Calculated properties

- wurtzite zinc(II) oxide, V_O-Li_Zn associate, charge 0, spin 1/2, about Cs symmetry, nucleus: Zn with 3 O at 1.93 to 1.94 Å, 3.27 Å from the atom with the most spin: DFT-HSE06 (remark: this charge is never the stable one; the isotropic part lacks core polarization) isotropic part of the zinc-67 hyperfine coupling 88.7 MHz, b(⁶⁷Zn) (hyperfine convention A∥ = a + 2b) 6.29 MHz